compound	symmetry	functional	remark	enthalpy of mixing ΔH_mix from the I4/mmm end members ZrNbGa and ZrNbAl [meV per atom]
orthorhombic AlGaNb2Zr2	Cmcm	mBEEF	doubtful: the cell and its end members may not have kept one structure	1.518